DFT results

When a Ga atom (bonded to 4 O; 2.70 Å from the defect) at interstitial H (charge -1; as a hydroxyl; nearest metals Ga at 2.3 Å, Zn at 2.5 Å, Ga at 2.7 Å, Ga at 2.8 Å and Zn at 3.0 Å) in reduced-density amorphous InGaZnO$_{4}$ (ρ = 4.75 g cm⁻³) is calculated with HSE06 on r2SCAN geometries (remark: such values missed their lab check; a learned potential made the glass; it may ionize in a larger cell; metals trap two of the electrons, and in HSE06 such forms are almost never as stable as charge +1; includes a lasting rearrangement of the glass), the quadrupole coupling C_Q of ⁷¹Ga is 19.5 MHz.
When the reaction Ir(hfac)* → Ir* + hfac* on Ir(111) (hfac: hexafluoroacetylacetonate) is calculated with optB88-vdW//rev-vdW-DF2 (remark: this method puts whole depositions too far uphill), the reaction energy (each species adsorbed separately) is 0.54 eV.
When the reaction O-H* + Mo(PhEt)2 → O-Mo(PhEt)(PhEt·H)* (Mo(PhEt)2 = bis(ethylbenzene)molybdenum) on amorphous Ta$_{2}$O$_{5}$ with 4.7 OH/nm² (at a gas pressure of 10 Pa, in a 1.27 nm² simulation cell) is calculated with transition-state theory on rev-vdW-DF2//r2SCAN+rVV10 (remark: this method missed its lab check on sticking probabilities; a lower path may exist; crowded by its periodic images; one patch of a glass that a learned potential made; the path runs on past a lower product; the product can fall back, so it assumes a further step that takes 1 s; the slab has a lower form), the log10 of the net rate per site in s⁻¹, ignoring competing reactions (150 °C) is -8.9, the log10 of the net rate per site in s⁻¹, ignoring competing reactions (250 °C) is -10.1, the log10 of the net rate per site in s⁻¹, ignoring competing reactions (350 °C) is -10.9 and the log10 of the net rate per site in s⁻¹, ignoring competing reactions (450 °C) is -11.5.
We ran r2SCAN+rVV10 on a C atom (in CO; bonded to O, and to Al of the surface) of the adsorbed product of the step Mo(CO)6 → Mo(CO)5* + CO* on adsorbate-free Al(111) (at a coverage of 0.91/nm²) (remark: the product may have lower forms) and found that its bond length C-O is 1.14 Å, its bond length C-Al (to the surface) is 2.02 Å and its height above the adsorbate-free surface's top heavy atom is 2.1 Å.